DFT results

Compound; Space group; experimental value; Method; Result
cubic SrRhH3; Pm-3m; -; DFT (r2SCAN); "density 6.05 g cm⁻³; ΔE vs. competing phases 11 meV atom⁻¹; energy of cohesion 3.46 eV/atom; DOS at EF 0.18 per eV per atom"
monoclinic IrPdP6; C2/m; -; DFT (r2SCAN); "density 6.05 g cm⁻³; ΔE vs. competing phases 73 meV atom⁻¹; energy of cohesion 4.43 eV/atom; DOS at EF 0.33 per eV per atom"
cubic NaYOsH6; F-43m; -; r2SCAN+rVV10; "density 5.97 g cm⁻³; ΔE vs. competing phases -103 meV atom⁻¹; energy of cohesion 3.71 eV/atom"
hexagonal CsLaO2; P63/mmc; -; DFT (PBEsol); density 6.15 g cm⁻³
MgZn2-type ScTc2; -; -; DFT (r2SCAN); "density 7.95 g cm⁻³; ΔE vs. competing phases -109 meV atom⁻¹; energy of cohesion 5.84 eV/atom; DOS at EF 1.05 per eV per atom"
monoclinic WO2I2; C2/c; WO2I2 (monoclinic): density 6.39 g/cm³ (298 K); r2SCAN+rVV10; "density 6.36 g cm⁻³; ΔE vs. competing phases -29 meV atom⁻¹; energy of cohesion 4.75 eV/atom"
tetragonal Be2ZrF8; I-4m2; -; DFT (r2SCAN); "density 3.52 g cm⁻³; energy of cohesion 5.55 eV/atom"
CuTe2; P-3m1; -; r2SCAN+rVV10; "density 7.59 g cm⁻³; ΔE vs. competing phases 31 meV atom⁻¹; energy of cohesion 3.06 eV/atom; DOS at EF 0.50 per eV per atom"